compound  space group  case  theory  remark  result
NiAg2Al4  I4mm, No. 107  neutral vacant aluminum site (Va_Al) (next to 4 Ni), supercell of 35 atoms  r²SCAN  -  DOS near EF (about ±0.4 eV) 0.380 states/eV per atom
ZrCu4Al  F-43m, No. 216  -  r²SCAN+SOC  -  DOS near EF (about ±0.4 eV) 0.517 states/eV per atom
Ti2FeIr  P4/mmm, No. 123  neutral iron antisite on the titanium site (Fe_Ti), supercell of 32 atoms  PBEsol  -  DOS near EF (about ±0.4 eV) 0.720 states/eV per atom; spin polarization around the Fermi energy 22.43 %; total spin magnetic moment of the cell 7.468 Bohr magnetons; maximum site-projected spin moment 2.660 Bohr magnetons
ScNi6Si6  P-31m  Mn substituting for Ni, 1 in 18  HSE06  -  DOS near EF (about ±0.4 eV) 0.346 states/eV per atom
YSi3  I4/mmm, No. 139  indium atom occupying a silicon lattice site (In_Si) (site 2 of 2), substituted fraction x = 1/24  r²SCAN  -  DOS near EF (about ±0.4 eV) 0.341 states/eV per atom
IrPd3Zn4  P4/mmm, No. 123  -  optB88-vdW  -  DOS near EF (about ±0.4 eV) 0.283 states/eV per atom
Hf3Ti2C5  C2/m, No. 12  niobium atom occupying a titanium lattice site (Nb_Ti), substituted fraction x = 1/6  PBEsol  -  DOS near EF (about ±0.4 eV) 0.172 states/eV per atom
MgPt4PdSb  P4/mmm, No. 123  neutral palladium antisite on the magnesium site (Pd_Mg), supercell of 28 atoms  MVS  -  DOS near EF (about ±0.4 eV) 0.477 states/eV per atom
YRhAu2  P4/mmm, No. 123  neutral vacant rhodium site (Va_Rh), supercell of 32 atoms  HSEsol  -  DOS near EF (about ±0.4 eV) 0.270 states/eV per atom
P-Ti3AlC  -  silicon atom occupying a carbon lattice site (Si_C), substituted fraction x = 1/8  vdW-DF2  -  DOS near EF (about ±0.4 eV) 0.860 states/eV per atom
V3Al  P4/mmm  Fe substituting for V (9-fold site), 1 in 24  PBEsol  -  DOS near EF (about ±0.4 eV) 0.936 states/eV per atom; spin polarization around the Fermi energy 0.54 %; total spin magnetic moment of the cell 0.497 Bohr magnetons; maximum site-projected spin moment 0.386 Bohr magnetons
Ti6Ga2C  Fm-3m, No. 225  -  HISS  -  DOS near EF (about ±0.4 eV) 0.433 states/eV per atom; spin polarization around the Fermi energy -2.02 %; maximum site-projected spin moment 0.756 Bohr magnetons
Ba2Au5As3  C222, No. 21  zinc atom occupying a gold lattice site (Zn_Au) (site 4 of 4), substituted fraction x = 1/15  HSE06  -  DOS near EF (about ±0.4 eV) 0.284 states/eV per atom
CaMg2La  Fm-3m  -  BEEF-vdW  -  DOS near EF (about ±0.4 eV) 0.946 states/eV per atom
Sr3Ga2As4  C2/m  Cd substituting for Ga, 1 in 6  SG4  -  DOS near EF (about ±0.4 eV) 0.200 states/eV per atom
LaFe3Ge2  P63/mmc, No. 194  -  PBEsol  -  DOS near EF (about ±0.4 eV) 0.837 states/eV per atom; spin polarization around the Fermi energy -21.66 %; maximum site-projected spin moment 2.473 Bohr magnetons
HfZrSe2Te2  P3m1, No. 156  -  r²SCAN+D3(BJ)-ATM+SOC  doubtful  DOS near EF (about ±0.4 eV) 0.245 states/eV per atom
Al2B3As3Sb2  C2, No. 5  tin atom occupying an aluminum lattice site (Sn_Al) (site 2 of 2), substituted fraction x = 1/10  PBEsol  doubtful: it relaxed to a cell whose proportions differ from the given one's by over 8%  DOS near EF (about ±0.4 eV) 0.220 states/eV per atom
CoAu5InSn  Pm, No. 6  -  r²SCAN  -  DOS near EF (about ±0.4 eV) 0.342 states/eV per atom; spin polarization around the Fermi energy -14.28 %; maximum site-projected spin moment 1.954 Bohr magnetons
Pd7SnP2Te2  I4/mmm, No. 139  sulfur atom occupying a phosphorus lattice site (S_P), 12.5% S-doped  PBEsol  -  DOS near EF (about ±0.4 eV) 0.401 states/eV per atom
SrAg6Zn6  C2/m, No. 12  neutral vacant zinc site (Va_Zn) (site 1 of 3), supercell of 26 atoms  r²SCAN  -  DOS near EF (about ±0.4 eV) 0.327 states/eV per atom
La5Sn3O  P63/mcm  Si substituting for Sn, 1 in 12  HSE06  -  DOS near EF (about ±0.4 eV) 0.408 states/eV per atom
Y2Ir3Si5  C2/c, No. 15  indium atom occupying a silicon lattice site (In_Si) (site 3 of 3), substituted fraction x = 1/20  r²SCAN+rVV10+SOC  -  DOS near EF (about ±0.4 eV) 0.322 states/eV per atom
MgNi6As2P2  Amm2  -  HSE06  -  DOS near EF (about ±0.4 eV) 0.346 states/eV per atom